First-principles data

Task: estimate the PBE+U result for NaAgNiO2 (Cmc21).
Answer: lattice constant a 2.824 Å, lattice constant b 10.50 Å and lattice constant c 8.384 Å

Q: What does DFT (PBEsol) give for tetragonal NaLaTi2O6 (I-42m, tetragonal) (uniaxial strain ∥ [001]: -0.75%)?
A: The lattice constant a is 5.417 Å, the lattice constant c is 7.738 Å, the density is 5.172 g/cm³, the mean distance to the nearest neighbour is 2.050 Å, the shortest distance from Ti to its first shell of neighbours is 1.935 Å and the longest distance from Ti to its first shell of neighbours is 1.950 Å.

Task: estimate the DFT (PBEsol) result for trigonal Ga2AlN3 (P3m1, trigonal).
Answer: lattice constant a 3.158 Å, lattice constant c 15.37 Å, density 5.215 g/cm³, mean distance to the nearest neighbour 1.920 Å, shortest distance from N to its first shell of neighbours 1.896 Å and longest distance from N to its first shell of neighbours 1.961 Å

Task: estimate the rev-vdW-DF2 result for trigonal ordered Ge0.5Si0.5C (P-3m1, trigonal).
Answer: lattice constant a 3.214 Å, lattice constant c 11.47 Å, density 4.035 g/cm³ and mean distance to the nearest neighbour 1.857 Å